| Compound | System | Functional | Remark | Result |
|---|---|---|---|---|
| CH3C(O)2CHC(CH)O adsorbed on Ru(10-15) | - | rev-vdW-DF2 | - | smallest bond length between C of the adsorbate and Ru of the surface 2.02 Å; smallest bond length between O of the adsorbate and Ru of the surface 1.93 Å; longest C-C bond length in the adsorbate 1.55 Å; longest carbon-oxygen bond length in the adsorbate 1.44 Å |
| F_O in amorphous In-Ga-Zn-O (In:Ga:Zn = 1:4:1) | oxygen site, original nearest neighbors: Ga 1.91 Å, Zn 1.92 Å, In 2.44 Å | DFT-r2SCAN | a learned potential made the glass; not checked against measurements; one site in one model | reaction energy for filling the oxygen vacancy with ½F2 (charge state 0 → +1, Fermi level at the CBM, negative if favorable) -4.97 eV; reaction energy for filling the oxygen vacancy with ½F2 (charge state +2 → +1, Fermi level at the CBM, negative if favorable) -4.34 eV |